OH-terminated amorphous HfO$_2$ (6.7 OH nm⁻²), reaction [C6H5FN]* + HfCl4 → Cl* + [C6H5FN]HfCl3 at a full inhibitor layer of FC6H4NH2 (bound by FC6H4NH2 + OH* → C6H5NF* + H2O; 3.3 per nm²), less one molecule per cell,, 1.19 nm² cell
functional: HSE06-D3(BJ)//r2SCAN+rVV10
remark: not checked against measurements; from a constrained structure, not a true saddle; one patch of a glass that a learned potential made
transition-state energy referenced to the reactants at infinite separation: -1.34 eV
E$_{TS}$ − E$_{IS}$, with the adsorbed state as initial state (IS): 1.69 eV